Relaxed structures from a DFT study of interstitial O near the interface of orthorhombic Hf0.5Zr0.5O2(100) on amorphous SiO2

They can include metastable forms and reference structures, such as a clean host or a free molecule. Learned potentials proposed many of the starting structures, and made any amorphous part.

A periodic cell (Hf50O349Si74Zr50, charge +1, net moment 1 μB), relaxed in HSE06:
523
Lattice="11.3553 11.343 0 -11.2586 11.343 0 0 0 25.8547" pbc="T T T"
O -1.642 8.005 0.037
O 2.899 17.263 0.05
O -0.105 10.245 0.059
O -0.175 21.67 0.07
O 2.881 6.019 0.165
O -6.599 7.729 0.231
O 4.971 7.654 0.242
O -4.509 12.387 0.197
O 6.794 12.43 0.178
O 0.338 6.806 0.318
O -4.155 8.804 0.295
O 7.288 8.857 0.259
O -8.903 10.794 0.306
O -1.952 13.23 0.286
O 9.367 13.248 0.289
O 0.386 18.067 0.344
O 2.449 10.917 0.383
O -6.387 15.465 0.43
O 4.977 15.536 0.398
Zr -2.188 4.135 0.954
Hf 1.091 4.998 0.955
Zr 2.464 13.144 0.97
Zr -8.85 13.209 0.967
Zr -2.158 15.455 0.963
Hf 1.121 16.263 0.993
Hf 3.568 9.293 1.056
Zr -0.017 8.598 1.227
Zr 0.049 19.95 1.155
Zr 4.651 5.848 1.299
Zr -4.446 10.691 1.317
Zr 6.837 10.711 1.28
Zr 4.671 17.234 1.279
Hf -3.09 7.408 1.419
Hf -7.686 9.533 1.394
Hf -0.789 11.946 1.435
Hf -5.355 14.122 1.379
Hf 5.963 14.157 1.359
Hf -3.018 18.738 1.392
Hf 10.512 11.966 1.45
O -2.507 10.735 1.737
O -0.392 3.721 1.846
O 8.785 10.773 1.777
O -7.019 12.918 1.806
O 4.299 12.994 1.789
O 1.974 19.772 1.759
O -4.761 6.26 1.867
O 1.862 8.474 1.894
O -0.364 15.042 1.866
O -4.661 17.542 1.865
O 2.023 3.425 2.441
O 5.336 10.105 2.413
O -3.571 14.675 2.442
O 7.732 14.689 2.428
O 0.952 1.097 2.48
O -5.952 10.128 2.504
O 0.974 12.436 2.46
O 2.05 14.744 2.459
O -1.328 19.282 2.531
O -2.444 5.632 2.593
O -1.405 7.939 2.583
O 3.216 16.937 2.591
O -2.37 16.963 2.592
O 3.218 5.605 2.668
O 4.159 7.936 2.661
O -0.281 10.241 2.704
O 6.526 12.388 2.746
O -0.21 21.573 2.68
O -7.15 7.956 2.76
O -4.77 12.388 2.764
O 0.706 6.164 2.93
O 0.754 17.495 2.942
O -3.814 8.716 2.98
O 7.505 8.679 2.962
O -8.277 10.737 3.02
O 3.024 10.778 3.026
O -5.963 15.38 3.015
O 5.336 15.418 2.999
O -1.505 1.65 3.121
O -1.468 12.967 3.108
Zr 0.259 2.871 3.627
Zr 2.429 7.344 3.622
Zr 4.654 11.87 3.623
Zr 0.3 14.19 3.642
Zr 2.442 18.657 3.624
Zr -4.254 5.128 3.658
Zr 9.271 9.702 3.708
Zr -6.598 11.914 3.698
Zr -4.201 16.471 3.66
Zr -2.031 9.704 3.752
Hf 3.43 4.103 4.03
Hf -1.001 6.312 4.028
Hf -5.626 8.591 4.04
Hf 5.661 8.605 3.964
Hf -10.074 10.91 4.01
Hf 1.268 10.889 3.988
Hf -3.288 13.176 4.037
Hf 8.001 13.167 4.024
Hf 3.479 15.431 4.002
Hf -0.96 17.656 4.017
O -0.956 4.26 4.522
O -5.447 6.549 4.5
O 5.838 6.547 4.471
O 1.266 8.811 4.51
O -3.204 11.121 4.54
O 8.121 11.114 4.53
O -7.748 13.354 4.472
O 3.572 13.358 4.465
O -0.909 15.601 4.529
O 1.324 20.154 4.469
O 0.51 1.306 5.04
O 5.078 10.36 5.027
O 0.568 12.631 5.029
O -1.673 19.45 5.041
O 2.759 5.836 5.124
O -1.728 8.107 5.07
O -6.241 10.363 5.065
O -3.951 14.916 5.069
O 7.352 14.921 5.052
O 2.823 17.169 5.086
O 1.69 3.565 5.236
O -2.821 5.836 5.231
O 1.737 14.906 5.233
O -2.776 17.181 5.223
O -7.324 8.083 5.326
O 3.962 8.095 5.263
O -0.581 10.387 5.283
O 6.256 12.65 5.341
O -5.084 12.652 5.331
O -0.512 21.735 5.263
O 0.197 6.55 5.713
O -4.314 8.85 5.698
O 6.979 8.838 5.662
O -8.817 11.109 5.701
O 2.495 11.11 5.709
O -6.565 15.626 5.714
O 4.74 15.619 5.704
O 0.263 17.9 5.696
O -2.072 13.385 5.759
O 9.223 13.387 5.758
Zr -2.196 4.094 6.308
Zr 4.578 6.364 6.29
Zr 0.087 8.642 6.282
Zr -4.444 10.912 6.317
Zr 6.864 10.901 6.288
Zr -8.95 13.16 6.302
Zr 2.368 13.158 6.289
Zr -2.148 15.443 6.311
Zr 4.633 17.686 6.307
Zr 0.13 19.983 6.271
Hf -3.17 7.435 6.614
Hf -7.653 9.694 6.636
Hf 3.661 9.696 6.615
Hf -0.884 11.987 6.623
Hf 10.411 11.993 6.621
Hf -3.135 18.786 6.591
Hf 1.367 5.153 6.665
Hf -5.402 14.248 6.678
Hf 5.909 14.238 6.665
Hf 1.413 16.49 6.654
O -4.873 6.267 7.125
O 1.931 8.59 7.137
O -4.828 17.601 7.109
O 1.967 19.934 7.129
O -0.358 4.005 7.173
O -2.624 10.863 7.19
O 8.684 10.857 7.175
O -7.122 13.112 7.194
O 4.189 13.112 7.191
O -0.308 15.354 7.171
O 0.829 1.149 7.596
O 5.416 10.255 7.65
O 0.883 12.495 7.587
O -1.357 19.316 7.627
O 3.15 5.682 7.692
O -1.402 7.973 7.651
O -5.891 10.253 7.671
O -3.629 14.798 7.722
O 7.676 14.8 7.717
O 3.186 17.028 7.676
O -0.268 10.236 7.831
O -2.483 17.054 7.841
O -0.224 21.579 7.826
O 1.989 3.414 7.941
O -2.527 5.709 7.851
O -7.043 8.006 7.9
O 4.277 8.002 7.865
O 2.041 14.758 7.936
O -4.733 12.524 7.977
O 6.574 12.526 7.982
O 0.764 6.294 8.338
O -3.775 8.591 8.335
O 7.528 8.59 8.315
O 0.807 17.637 8.329
O -1.528 1.783 8.415
O 3.08 10.846 8.366
O -8.235 10.854 8.372
O -1.477 13.126 8.42
O -6.012 15.327 8.418
O 5.294 15.338 8.409
Zr -4.359 5.238 8.924
Zr 2.51 7.452 8.886
Zr -2.074 9.753 8.896
Zr 9.227 9.755 8.887
Zr -4.314 16.585 8.918
Zr 2.548 18.791 8.889
Zr 0.182 2.903 8.957
Zr -6.509 12.002 8.973
Zr 4.802 11.999 8.963
Zr 0.236 14.245 8.952
Hf 1.234 10.835 9.148
Hf -1.086 6.438 9.193
Hf -10.085 10.842 9.151
Hf -1.042 17.778 9.18
Hf -5.596 8.723 9.303
Hf 5.712 8.725 9.289
Hf 3.426 4.057 9.36
Hf -3.317 13.29 9.357
Hf 7.987 13.287 9.355
Hf 3.48 15.392 9.355
O -5.59 6.632 9.692
O 5.71 6.633 9.681
O 1.219 8.784 9.656
O 1.27 20.135 9.652
O -0.977 4.376 9.833
O -0.936 15.719 9.824
O -2.99 11.301 9.982
O 8.312 11.299 9.967
O -7.713 13.332 10.001
O 3.601 13.331 9.996
O 0.643 1.237 10.104
O 0.712 12.578 10.085
O -1.696 8.177 10.238
O 5.18 10.49 10.241
O 2.791 17.187 10.247
O -1.647 19.518 10.223
O 2.736 5.848 10.256
O -6.14 10.49 10.254
O -2.881 5.991 10.406
O -0.579 10.4 10.365
O -3.949 15.071 10.406
O 7.363 15.068 10.408
O -2.837 17.336 10.399
O -0.535 21.741 10.364
O 3.901 8.224 10.542
O 1.616 3.562 10.632
O -7.404 8.218 10.559
O -5.055 12.817 10.628
O 6.256 12.817 10.633
O 1.665 14.904 10.624
O 7.037 8.984 10.932
O 0.019 6.576 11.016
O -4.277 8.985 10.95
O -6.588 15.677 11.045
O 4.724 15.67 11.043
O 0.068 17.921 11.002
O -2.133 2.233 11.137
O -9.034 10.867 11.118
O 2.275 10.862 11.114
O -2.093 13.578 11.139
Zr 4.457 6.432 11.447
Zr 0.182 20.029 11.446
Zr -2.257 4.296 11.5
Zr 0.134 8.688 11.452
Zr -9.08 12.911 11.52
Zr 2.232 12.906 11.511
Zr -2.215 15.644 11.494
Zr 4.513 17.766 11.451
Zr -4.57 10.987 11.692
Zr 6.744 10.985 11.686
Hf -1.286 11.769 11.665
Hf 10.04 11.775 11.668
Hf -3.068 7.579 11.841
Hf 1.281 16.626 11.847
Hf -3.02 18.926 11.832
Hf 1.233 5.282 11.863
O 6.387 6.419 12.146
Hf -5.356 14.412 12.11
Hf 5.957 14.408 12.111
O -4.916 6.401 12.156
O 1.824 8.268 12.29
Hf -7.95 9.522 12.312
Hf 3.353 9.53 12.328
O 1.87 19.605 12.282
O -0.441 4.006 12.531
O -0.391 15.353 12.503
O 0.276 1.503 12.604
O -2.859 11.151 12.603
O 8.459 11.152 12.591
O 0.322 12.841 12.571
O 3.007 5.843 12.831
O 3.055 17.171 12.824
O -1.41 8.205 12.883
O -0.35 10.352 12.943
O -1.363 19.551 12.877
O -0.293 21.694 12.944
O -2.522 5.826 12.989
O 3.512 12.334 12.966
O -7.799 12.353 12.975
O -2.481 17.173 12.989
O -6.141 10.417 13.087
O 5.175 10.413 13.085
O -5.188 12.635 13.134
O 6.127 12.632 13.136
O -6.683 7.759 13.182
O 4.619 7.775 13.174
O -3.812 15.185 13.218
O 7.506 15.177 13.222
O 1.892 3.296 13.282
O 1.932 14.622 13.272
Si 0.282 2.882 13.426
Si 0.32 14.219 13.391
O -4.012 8.307 13.531
O 7.294 8.323 13.519
Si -5.193 7.26 13.572
Si 6.11 7.279 13.562
O -6.73 14.784 13.567
O 4.568 14.768 13.56
O 0.806 5.87 13.779
Si -6.475 11.871 13.788
Si 4.838 11.866 13.785
O 0.852 17.204 13.764
Si -0.973 9.3 14.023
Si -0.918 20.64 14.021
Si -3.488 5.176 14.143
Si -3.455 16.528 14.139
O -8.593 9.87 14.174
O 2.71 9.881 14.19
Si 2.281 6.149 14.326
Si 2.327 17.473 14.315
Si 3.167 3.532 14.388
Si 3.206 14.854 14.38
O -4.811 6.043 14.613
O -4.776 17.403 14.602
O 0.307 8.748 14.819
O -0.274 13.989 14.823
O 0.362 20.078 14.809
O -0.262 2.663 14.88
O -2.108 9.607 15.132
O 9.215 9.609 15.139
O 2.903 4.914 15.172
O 2.531 7.465 15.2
Si 1.873 8.951 15.193
O 2.938 16.235 15.165
O 2.587 18.789 15.184
Si 1.931 20.275 15.172
O -6.504 12.028 15.413
O 4.804 12.019 15.411
O -2.606 4.989 15.478
O -8.386 13.724 15.489
O 2.908 13.697 15.473
O -2.594 16.338 15.485
O -10.9 11.628 16.016
O 0.376 11.61 15.961
Si -0.251 1.757 16.217
Si -0.225 13.086 16.16
O -1.788 7.353 16.438
Si -7.152 13.187 16.378
Si 4.143 13.174 16.37
O -1.749 18.693 16.443
O 5.099 14.49 16.53
Si -2.101 8.938 16.623
O -1.766 12.91 16.596
O 9.55 12.915 16.612
O -6.178 14.488 16.553
Si -2.035 20.282 16.63
Si -1.896 5.77 16.719
O 1.774 9.562 16.711
Si -1.862 17.11 16.719
O 1.849 20.879 16.69
O -0.463 16.349 17.012
O -0.508 5.008 17.064
Si 0.524 10.492 17.149
O 0.595 13.965 17.236
Si 0.614 21.81 17.159
O 0.529 2.625 17.335
O 7.53 14.406 17.325
O -3.525 9.134 17.423
O 7.804 9.148 17.434
O -0.87 9.671 17.397
O -3.751 14.399 17.375
O -0.786 20.996 17.399
Si 6.072 14.926 17.742
Si -5.213 14.91 17.779
O -7.594 12.755 17.882
O 3.717 12.75 17.882
Si -2.535 13.499 17.882
Si 8.733 13.507 17.868
Si -0.238 3.808 18.134
O -2.69 5.579 18.095
Si -0.148 15.142 18.056
O 6.126 16.505 18.117
O -2.618 16.907 18.116
O -5.155 16.486 18.169
O -10.403 11.253 18.532
O 0.795 11.351 18.499
O -1.592 3.098 18.708
O -3.114 12.265 18.727
O 8.119 12.284 18.708
O -1.475 14.43 18.69
Si -4.23 8.907 18.892
Si 7.088 8.906 18.897
Si -3.991 5.804 18.98
Si -3.912 17.145 19.015
O -5.706 14.076 19.07
O 5.588 14.118 19.054
O 5.475 9.044 19.184
O -5.841 9.071 19.191
O 0.802 15.655 19.228
O -4.02 7.369 19.294
O 7.325 7.373 19.298
Si 4.294 13.203 19.348
O 0.639 4.316 19.363
Si -7.024 13.191 19.354
O 1.347 18.233 19.647
O 1.287 6.87 19.697
O -3.506 9.932 19.907
O 7.792 9.949 19.912
O 0.598 9.352 20.015
Si 0.317 10.922 19.983
Si -2.797 11.372 20.026
Si 8.504 11.39 19.99
Si 0.375 22.272 20.003
O 10.076 11.212 20.067
O -6.601 11.866 20.148
O 4.751 11.889 20.142
O -1.233 11.185 20.205
O 0.62 20.706 20.21
Si 1.204 16.755 20.3
O -3.865 5.026 20.381
Si 1.145 5.417 20.396
O -8.207 8.684 20.431
O 3.103 8.685 20.417
O -7.962 14.006 20.411
O 3.349 14.014 20.404
O -3.784 16.402 20.437
Si 1.562 8.212 20.56
Si -6.605 8.8 20.614
Si 4.705 8.778 20.609
Si 1.619 19.528 20.586
O 2.601 5.072 20.966
O 2.629 16.42 20.964
O 1.075 11.732 21.139
O -10.293 11.837 21.131
O -6.186 15.727 21.216
O -3.312 12.182 21.299
O 8.07 12.199 21.295
O 5.106 15.744 21.284
O 5.222 7.442 21.367
O -6.075 7.462 21.362
Si 3.571 3.903 21.451
Si 3.599 15.245 21.457
O 0.119 16.821 21.514
O 0.164 5.535 21.684
O -6.264 9.942 21.713
O 5.065 9.933 21.688
Si -6.613 11.508 21.729
Si 4.742 11.501 21.716
Si -4.678 15.956 21.702
Si 6.645 15.95 21.683
O 1.053 7.955 22.082
O 1.176 19.121 22.099
O 7.267 14.583 22.242
O -4.058 14.582 22.257
O -8.039 11.739 22.398
O 3.326 11.759 22.393
Si -4.054 12.99 22.443
Si 7.301 12.989 22.434
O 5.814 12.379 22.544
Si -9.606 12.037 22.561
Si 1.749 11.954 22.571
O -5.554 12.404 22.557
Si 0.444 17.817 22.749
O -4.693 5.797 22.798
Si 0.447 6.645 22.837
O -4.746 17.102 22.849
Si -5.781 6.989 22.874
Si 5.487 7.015 22.907
O 3.389 14.972 23.05
O 3.405 3.654 23.052
O 1.396 2.173 23.162
O 1.423 13.424 23.171
O 4.206 17.789 23.561
O 4.11 6.678 23.669
O -0.904 6.801 23.704
O 1.242 10.881 23.686
O -10.182 10.988 23.66
O 1.617 17.208 23.696
O -0.85 18.008 23.675
O -5.272 8.21 23.821
O 6.193 8.211 23.764
O -3.208 12.737 23.804
O 8.142 12.755 23.8
O 1.621 6.245 23.859
Si 2.517 2.856 24.151
Si 2.528 14.14 24.151
Si 2.872 17.862 24.428
O 2.63 19.584 24.642
Si 2.843 6.952 24.668
O 1.377 19.94 24.679
O 3.349 13.046 24.986
O -7.965 13.074 24.998
O 2.696 8.479 25.17
Si -1.122 6.468 25.289
Si -5.559 8.697 25.323
Si 5.905 8.68 25.264
Si -10.23 11.073 25.259
Si 1.143 11.075 25.27
Si -3.337 13.239 25.304
Si 7.987 13.262 25.296
Si -1.051 17.741 25.281
O 1.877 3.592 25.506
O -0.623 4.823 25.544
O 1.904 14.868 25.523
O -0.583 16.094 25.547
O 5.232 10.104 25.648
O -3.836 14.734 25.672
O 7.502 14.765 25.651
O 0.62 1.216 25.824
O -2.664 5.91 25.841
O -6.157 10.144 25.759
O 0.633 12.539 25.788
O -2.605 17.226 25.834
O -1.54 19.304 25.836
